| crystal | symmetry | system | theory | remark | result |
|---|---|---|---|---|---|
| ordered inverse spinel zinc orthostannate | No. 91 | B_Sn | r2SCAN with HSE06 band edges + a polaron self-interaction correction | such peaks were too low in GaN; this method missed its lab check on levels | luminescence band maximum for radiative capture of an electron by the defect with charge 0 0.97 eV |
| ordered Mg0.25Zn0.75Se | No. 215 | Pt_Mg, ordered phase of the alloy | r2SCAN with HSE06 band edges | such peaks were too low in GaN | luminescence band maximum for radiative capture of an electron by the defect with charge +1 1.35 eV |